hafnium niobium nitride (Hf3NbN4) (Pm-3m), (100) slab | DFT-r2SCAN | surface energy per unit area 1.62 J/m2
BeSn2O5 (Cmcm) | DFT-HSE06 | computed energy band gap 3.78 eV